{"compound": "4-layer WS2 nanosheet with AbA–BcB–AbA–BcB interlayer registry", "system": "sites lettered from the bottom, anions in capitals, doped by two symmetric gates, carriers at 300 K, atoms held fixed", "method": "rev-vdW-DF2", "remark": "not checked against measurements", "share of the carriers on layer 3 from the bottom with 1×10¹³ electrons per cm²": 0.37, "share of the carriers on layer 4 from the bottom with 1×10¹³ electrons per cm²": 0.16, "share of the carriers on layer 1 from the bottom with 3×10¹³ electrons per cm²": 0.26, "share of the carriers on layer 2 from the bottom with 3×10¹³ electrons per cm²": 0.23, "share of the carriers on layer 3 from the bottom with 3×10¹³ electrons per cm²": 0.30, "share of the carriers on layer 4 from the bottom with 3×10¹³ electrons per cm²": 0.20}